First-principles data

1. CuK2F4 in I4/mmm: DFT-LDA (remark: not the ground state) net magnetic moment 0.00 μB per atom
2. Zn10SSe8Te in Cm, -3% biaxial strain in the (001) plane: TPSS mean electron effective mass 0.12 electron masses
3. In2GaAlSe6 in P-6m2: SevenNet-0 (machine-learned potential) elastic constant C44 17.94 GPa, Poisson's ratio (Hill average) 0.446
4. Pt5CoSi2Ge in Pm: GGA-PBE computed band gap 0.00 eV
5. ordered Sn0.375Si0.125Ge0.5 in P3m1, (11-20) plane strained biaxially by -0.5%: GGA-PBE volume 27.8 Å³ per atom
6. PbRbI2Br in P4/mmm, at 2 GPa: GGA-PBEsol (remark: without LO-TO splitting) highest zone-center phonon frequency 144 cm⁻¹
7. cubic SnSrO3: MACE-MPA-0+D3(BJ) (machine-learned potential) lowest optical phonon at the zone centre (negative if imaginary) 60.79 cm⁻¹
8. GeSi2N4 in Imma, (001) plane strained biaxially by +1.6%: GGA-PBEsol volume 9.0 Å³ per atom